DFT results

Calculations on a Zr_Y center in Pt9TaY2 (space group P4/mmm, No. 123) (substituted fraction x = 1/4) with GGA-PBEsol yield a density of states within about 0.4 eV of the Fermi level of 0.250 states/eV per atom.
Calculations on a neutral Va_Ti center in CInTiV (space group P-3m1, No. 164) (32-atom simulation cell) with r2SCAN+D3(BJ) yield a density of states within about 0.4 eV of the Fermi level of 0.602 states/eV per atom.
With GGA-PBEsol, we obtain for HfMg2P4Ti (space group P-1, No. 2) a density of states within about 0.4 eV of the Fermi level of 0.263 states/eV per atom.
With LDA, we obtain for BiMgO6Rh2 (space group R3, No. 146) (remark: doubtful: the average over energy may be far from the value at the Fermi level itself, and can even change the other way) a density of states within about 0.4 eV of the Fermi level of 0.309 states/eV per atom.
Calculations on a neutral V_Se center (3-fold site) in In5Se8 (space group I-4m2, No. 119) (26-atom simulation cell) with HSE (remark: doubtful: the average over energy may be far from the value at the Fermi level itself, and can even change the other way) yield a density of states within about 0.4 eV of the Fermi level of 0.046 states/eV per atom.
With r²SCAN, we obtain for Ru3Co5Ni2 (space group Cm) a density of states within about 0.4 eV of the Fermi level of 1.020 states/eV per atom, a spin polarisation near the Fermi level of -17.88 % and a largest spin moment on one atom of 1.882 μB.
Calculations on C3Si2Ta (space group Cm, No. 8) with GGA-PBEsol yield a density of states within about 0.4 eV of the Fermi level of 0.272 states/eV per atom.
Calculations on a Pb_Sb center in CuSb3Ti5 (space group P63/mcm, No. 193) (substituted fraction x = 1/12) with r²SCAN yield a density of states within about 0.4 eV of the Fermi level of 0.700 states/eV per atom.
Calculations on a neutral V_Mn center (11-fold site) in As4CaMn6 (space group P-6m2, No. 187) (33-atom simulation cell) with r²SCAN (remark: not the ground state) yield a density of states within about 0.4 eV of the Fermi level of 0.581 states/eV per atom, a spin polarisation near the Fermi level of -15.08 %, a net spin moment of the cell of 58.08 μB and a largest spin moment on one atom of 3.850 μB.
Calculations on a neutral V_Ga center in Fe2GaTi (space group Fm-3m, No. 225) (32-atom simulation cell) with r2SCAN+rVV10 (remark: doubtful) yield a density of states within about 0.4 eV of the Fermi level of 0.666 states/eV per atom, a spin polarisation near the Fermi level of -20.68 %, a net spin moment of the cell of 28.84 μB and a largest spin moment on one atom of 2.753 μB.
Calculations on Ru substituting for Ir in TiTaIr2Co4 (space group P4mm) (1 in 8) with r²SCAN yield a density of states within about 0.4 eV of the Fermi level of 0.888 states/eV per atom.
Calculations on antiperovskite InLa3O with HSE yield a density of states within about 0.4 eV of the Fermi level of 0.509 states/eV per atom.
With HSE, we obtain for Y6BSe3S2 (space group C2/m) a density of states within about 0.4 eV of the Fermi level of 0.299 states/eV per atom.
Calculations on TiV4Mo3 (space group P4/mmm) with GGA-PBEsol yield a density of states within about 0.4 eV of the Fermi level of 1.243 states/eV per atom.
With BEEF-vdW, we obtain for Co5Cu3Ni4 (space group Cm, No. 8) a density of states within about 0.4 eV of the Fermi level of 1.027 states/eV per atom, a spin polarisation near the Fermi level of -67.33 % and a largest spin moment on one atom of 1.661 μB.
Calculations on Te substituting for P in Ta4CoP (space group P4/mcc) (1 in 4) with AM05 yield a density of states within about 0.4 eV of the Fermi level of 0.701 states/eV per atom.
Calculations on Ge2NiPtRh2 (space group P-4m2, No. 115) with optB86b-vdW yield a density of states within about 0.4 eV of the Fermi level of 0.451 states/eV per atom and an energy of mixing from RhPtGe and RhNiGe in the F-43m structure of 11.23 meV/atom.
Calculations on CoPd3Si4Zr2 (space group C222, No. 21) with GGA-PBEsol yield a density of states within about 0.4 eV of the Fermi level of 0.541 states/eV per atom, a spin polarisation near the Fermi level of 2.40 %, a shear modulus (Hill average) of 74.67 GPa, a Young's modulus (Hill average) of 196.6 GPa, a highest zone-centre vibration of the computed cell of 524.5 cm⁻¹ and a largest spin moment on one atom of 0.642 μB.
Calculations on AlMo4Nb2Ti (space group R-3m, No. 166) with GGA-PBEsol yield a density of states within about 0.4 eV of the Fermi level of 0.957 states/eV per atom.
Calculations on Al5Hf3HgNb6 (space group Amm2, No. 38) (mid pair) with HSEsol yield a density of states within about 0.4 eV of the Fermi level of 0.515 states/eV per atom.
Calculations on a Se_Te center (site 3 of 6) in Ge3Sc2Te6 (space group Cm, No. 8) (substituted fraction x = 1/18) with LDA yield a density of states within about 0.4 eV of the Fermi level of 0.223 states/eV per atom.
Calculations on a neutral O vacancy in Ag3O (space group P-31m) (24-atom cell) with HSE yield a density of states within about 0.4 eV of the Fermi level of 0.103 states/eV per atom.
Calculations on NbVAu (space group Cmmm) with GGA-PBEsol yield a density of states within about 0.4 eV of the Fermi level of 0.761 states/eV per atom, a shear modulus (Hill average) of 63.07 GPa, a Young's modulus (Hill average) of 171.0 GPa, a highest zone-centre vibration of the computed cell of 273.2 cm⁻¹, an energy of mixing from Nb2Au and V2Au in the Fmmm structure of 21.41 meV/atom and a Poisson's ratio (Hill average) of 0.355.
Calculations on a Mo_Sn center in A15 SnV3 (substituted fraction x = 1/8) with r²SCAN yield a density of states within about 0.4 eV of the Fermi level of 1.147 states/eV per atom.